First-principles data

Task: estimate the DFT-r2SCAN result for an additional rhodium atom in the amorphous MgSiO₃ matrix (charge state -1, averaged over the lowest-energy site in each cell) (remark: a learned potential made the glass).
Answer: Bader charge of Rh -0.72 e and total magnetisation 0.0 Bohr magnetons

Q: What does ωB97M-V without VV10//ωB97X-D3(BJ) give for gaseous PdCl2(tmeda) (name: dichloro(tetramethylethylenediamine)palladium) (remark: not checked against measurements)?
A: The mean static electronic polarizability ⟨α⟩ is 23.1 Å³.

Q: What does r2SCAN+rVV10//rev-vdW-DF2 give for Al(C₂H₅)₂I(ads) → Al(C₂H₅)₂(ads) + I(ads) on Al/Cu-terminated θ-CuAl₂(101) (remark: the same calculation in rev-vdW-DF2 missed its lab check; no saddle was found on the path; the top lies below the separated reactants or products)?
A: The apparent activation energy along the proposed path, relative to the reactant in the gas phase is -1.94 eV.

Task: estimate the rev-vdW-DF2 result for CH₃CHI adsorbed on PF₃-precovered Ir(111) with 2.9 PF₃ per nm² (surface cell area 1.03 nm²) (remark: an adsorbed state may be short-lived).
Answer: d_min(C–Ir), adsorbate C to surface Ir 2.05 angstrom, d_min(I–Ir), adsorbate I to surface Ir 2.65 angstrom, d(C–H) in the adsorbate 1.10 angstrom, C–C bond length in the adsorbate 1.51 angstrom and d(C–I) in the adsorbate 2.33 angstrom

Task: estimate the r2SCAN with semicore states result for an O atom (bonded to 1 In, 1 Ga and 2 Zn at 2.00 to 2.15 Å) in a-InGaZnO (In:Ga:Zn = 1:1:4) (non-defective cell, melt-quench realization 6) (remark: such values missed their lab check; a learned potential made the glass).
Answer: C_Q(¹⁷O) 2.25 MHz

Task: estimate the r2SCAN with semicore states result for a Zn atom (bonded to 4 O at 1.89 to 2.06 Å) in a-InGaZnO (In:Ga:Zn = 1:3:6) (non-defective cell, melt-quench realization 7) (remark: such values missed their lab check; a learned potential made the glass).
Answer: C_Q(⁶⁷Zn) 28.5 MHz

Q: What does HSE06 + transition-state theory with r2SCAN prefactors give for a-In-Sn-Zn-O (In:Sn:Zn = 3:1:2) containing an H_i defect (average of all samples) (remark: a learned potential made the glass; the activation energy is too high, to judge by measurements on In-Ga-Zn oxides)?
A: The log10 of the effective defect diffusivity in cm²/s at 100 °C, Fermi level at the conduction band minimum, including trapping at charge -1 is -16.7, the log10 of the effective defect diffusivity in cm²/s at 200 °C, Fermi level at the conduction band minimum, including trapping at charge -1 is -13.6, the log10 of the effective defect diffusivity in cm²/s at 300 °C, Fermi level at the conduction band minimum, including trapping at charge -1 is -11.6 and the log10 of the effective defect diffusivity in cm²/s at 400 °C, Fermi level at the conduction band minimum, including trapping at charge -1 is -10.1.

Task: estimate the rev-vdW-DF2 result for the surface step TiF₄* + H* → TiF₃* + HF* on the Si-terminated (111) surface of C54 TiSi₂ with 17.6 pre-adsorbed H per nm² (surface cell area 1.36 nm²) (remark: the layer has a lower arrangement that the search missed; the barrier may be too high, as the path starts above the reactants' lowest state; the surface itself rearranges; the layer rearranges into a higher form than its reference, and a lower one may exist; the search may have missed a lower arrangement of the layer; may include a further rebuilding of the surface; a lower path, on which other bonds change too, may exist; the barrier may be too low, as DFT didn't follow the whole path).
Answer: breaking Ti-F bond distance at the TS 2.90 angstrom, F···H distance in the TS geometry (bond making) 1.03 angstrom, magnitude of the TS imaginary frequency with the slab atoms held fixed 20 cm-1, net Bader charge on the adsorbate in the activated complex 0.12 e and ZPE difference between transition state and initial state -0.03 eV

Q: What does RPBE//rev-vdW-DF2 give for Ru(dmbd)(CO)₃* → Ru(CO)₃* + dmbd* on Ru(0001) with 3.8 CO nm⁻² preadsorbed (1.59 nm² cell, dmbd: 2,3-dimethylbutadiene) (remark: a ligand is bound by another atom than usual; an adsorbed state may be short-lived; the barrier may be far too high, as the top wasn't joined to the reactant; no saddle, as the path falls straight to the products)?
A: The energy of the highest point on the proposed path relative to the adsorbed reactant is 0.80 eV.

Q: What does r2SCAN+rVV10 give for the reaction AlCl3(g) → AlCl2* + Cl* (dissociative adsorption; AlCl2 goes to the In atom and Cl to the N atom) at two bonded surface atoms (bare In and bare N) on clean InN(11-20) (1.40 nm² cell)?
A: The transition-state interatomic distance of the Al–In bond made in the reaction is 3.27 angstrom, the transition-state interatomic distance of the Cl–N bond made in the reaction is 1.94 angstrom, the d(Al–Cl) at the TS (bond cleaved) is 4.62 angstrom and the lower bound on the TS imaginary frequency is 547 cm-1.

Task: estimate the optB86b-vdW on r2SCAN geometries result for the Pd_N defect in tetragonal Ti₂N (dititanium nitride) (P4₂/mnm) (remark: not checked against measurements).
Answer: Pd impurity formation energy, referenced to bulk Pd and N₂ 7.22 eV

Q: What does rev-vdW-DF2 give for Ni(CO)₄ adsorbed at 7.6 H nm⁻² precoverage on the Ni-terminated δ-Ni₂Si(100) surface (axes b<a<c) (surface cell area 1.05 nm²) (remark: the layer rearranges into a higher form than its reference, and a lower one may exist; an adsorbed state may be short-lived; it may split as it lands)?
A: The net QTAIM charge on the adsorbate is -0.33 e, the adsorption-induced work function change is 0.05 eV and the highest harmonic vibrational frequency of the adsorbate is 2060 cm-1.